Calculations on orthorhombic CeU2O6 (space group Immm) with r²SCAN+U yield a mean Bader charge (Ce) of 2.35 e, a mean Bader charge (U) of 2.69 e and a mean Bader charge (O) of -1.29 e. Calculations on tetragonal Mg2NiRh5B2 (space group P4/mbm) with r²SCAN yield a mean Bader charge (Mg) of 1.63 e, a mean Bader charge (Ni) of 0.12 e, a mean Bader charge (Rh) of -0.67 e and a mean Bader charge (B) of -0.02 e. Calculations on tetragonal MgTi2MnIr2Al2 (space group P-4m2) with r²SCAN yield a mean Bader charge (Mg) of 1.56 e, a mean Bader charge (Ti) of 1.33 e, a mean Bader charge (Mn) of 0.17 e, a mean Bader charge (Ir) of -3.68 e and a mean Bader charge (Al) of 1.50 e. With r²SCAN+rVV10, we obtain for Cs2ZnSe2 (space group Ibam) a mean Bader charge (Cs) of 0.77 e, a mean Bader charge (Zn) of 0.76 e and a mean Bader charge (Se) of -1.15 e. Calculations on orthorhombic V3Ru (space group Cmcm) with r²SCAN yield a mean Bader charge (V) of 0.54 e and a mean Bader charge (Ru) of -1.62 e. Calculations on LiInNb3Cl9 (space group P-1) with r²SCAN yield a mean Bader charge (Li) of 0.91 e, a mean Bader charge (In) of 0.85 e, a mean Bader charge (Nb) of 1.39 e and a mean Bader charge (Cl) of -0.66 e. Calculations on La10Se19 (space group P42/n) with r²SCAN+rVV10 yield a mean Bader charge (La) of 1.83 e and a mean Bader charge (Se) of -0.96 e. Calculations on SiO2 (space group P6222) with r²SCAN yield a mean Bader charge (Si) of 3.37 e and a mean Bader charge (O) of -1.69 e.